Calculated properties

Task: estimate the rev-vdW-DF2 result for the decomposition of surface-bound BF3 to surface-bound BF2 and fluorine adatom on Rh(100).
Answer: F-B distance in the transition state (breaking bond) 2.07 Å, magnitude of the transition state's imaginary frequency (rigid slab) 221 cm-1, net Bader charge on the adsorbate in the transition state -0.53 e and zero-point correction to the forward barrier -0.07 eV